Calculated properties

With DFT-HSE06, we obtain for V_O with added H near the a-HfO2/a-InGaZn4O7 interface (a-InGaZn4O7 side of interface 1, d = 0.6 Å) (remark: one site in one model; a nearby site is lower; a lower state of another sort isn't counted; includes a wider rearrangement of the stack; a lower structure may be missing; the passivant doesn't stay bonded at the defect; its depth differs with its charge; not checked against measurements) an EB, positive when bound, relative to interstitial H 5.8 Å deep in amorphous InGaZn4O7, EF = E_VBM of amorphous InGaZn4O7 of 1.53 eV and an energy to release H to an interstitial site 5.8 Å into amorphous InGaZn4O7, Fermi level at the CBM of amorphous InGaZn4O7 of 1.53 eV.